Computed values

Within one-shot HSE06 on r2SCAN+rVV10 orbitals and geometries, a Pca2_1 HfO2 (001) slab in vacuum (12 cation layers) (Ps along c, 1×2 surface mesh, O²⁻ added to and removed from the positive and negative faces respectively, 1 each per 52 Å² cell) (remark: this method missed its lab check; the k-mesh can miss a band edge) is found to have an ionisation energy (from the bulk band edge, polarization's positive face) of 8.54 eV and an ionisation energy (from the bulk band edge, polarization's negative face) of 8.50 eV.
the post-reaction complex of the ligand exchange MoO2F2 + Al(CH3)2Cl → MoO2ClF + Al(CH3)2F in the gas phase (singlet state) was studied in ωB97X-D3(BJ), where its Al-F distance (bond that the reaction forms) equals 1.78 Å and its Al-F Mayer bond order (bond that the reaction forms) equals 0.66.
a Ga dangling bond backed by two As atoms and one O atom near the Al2O3 interface with the cation-terminated (001) face of In0.5Ga0.5As (0.5 Å into the In0.5Ga0.5As from interface 2, the lower cation-terminated (001) face of In0.5Ga0.5As against Al2O3, total charge 0, reaction: Ga• + NH3 → Ga-NH2 + H) was studied in r2SCAN+rVV10 (remark: one path at one site in one model; the released atom ends up bonded, not free; not checked against measurements), where its energy of the initial state relative to the neutral dangling bond alone and NH3 in the gas equals -1.14 eV.
Within transition-state theory on r2SCAN+rVV10, the reaction Ta(NtBu)(NMe2)3 → Ta(NtBu)(NMe2)2* + NMe2* (Ta(NtBu)(NMe2)3 = (tert-butylimido)tris(dimethylamido)tantalum) on pristine Mo(110) (10 Pa gas pressure, 1.12 nm² cell) (remark: this method missed its lab check on sticking probabilities) is found to have a log10 of the prefactor of the reaction from the adsorbed state in s⁻¹ (250 °C) of 13.3 and a log10 of the rate constant of the reaction from the adsorbed state in s⁻¹ (250 °C) of 11.2.
Within r2SCAN with semicore states, an O atom (bonded to 3 In and 1 Zn at 1.94 to 2.28 Å) in non-crystalline In–Ga–Zn oxide with [In]:[Ga]:[Zn] = 4:2:3 (defect-free, melt-quenched sample 4) (remark: such values missed their lab check; a learned potential made the glass) is found to have a quadrupole coupling C_Q of ¹⁷O of 1.75 MHz.
Within DFT (LDA), a (111)-oriented SrTiO3/BaTiO3 perovskite superlattice (alternating 1 and 3 cation layers, zero stress, space group R3m, pseudocubic axes with a ≤ b ≤ c) (remark: not checked against measurements; the cell is polar, so this may be a frozen ferroelectric's response; omits the quantum motion that keeps real SrTiO3 non-polar) is found to have an ionic polarization from formal charges of 15.1 μC/cm².
Within ωB97X-D3(BJ), gaseous CrO2Br2⁻ (doublet, anion of: dibromodioxochromium) is found to have a zero-point energy of 0.234 eV, a lowest harmonic wavenumber of 82 cm-1 and a highest harmonic wavenumber of 1077 cm-1.
An O atom (bonded to 4 In at 2.12 to 2.38 Å) in InGaZnO4 (amorphous, low density, 4.75 g/cm³) (defect-free, melt-quenched sample 2) was studied in HSE06 on r2SCAN geometries (remark: such values missed their lab check; a learned potential made the glass), where its quadrupole coupling C_Q of ¹⁷O equals 2.64 MHz.